{"compound": "Sn5Ge3Si4", "space_group": "#156", "system": "-4.5% uniaxial strain along [1-100]", "method": "PET-OMat-S (machine-learned potential)", "volume [Å³ per atom]": 27}
{"compound": "ordered Sn0.2Si0.8C", "space_group": "#44", "method": "GFN1-xTB (tight binding)", "bulk elastic modulus [GPa]": 195}
{"compound": "GeTeO4", "space_group": "Cmmm", "system": "at 20 GPa", "method": "PET-MAD-S 1.6 (machine-learned potential)", "volume [Å³ per atom]": 11}
{"compound": "Cr-Fe-Hg-Zn compound CrFeHgZn", "space_group": "#99", "method": "RPBE", "remark": "not the ground state; doubtful: it relaxed to a cell whose proportions differ from the given one's by over 8%", "magnetic moment [μB per atom]": 1.6}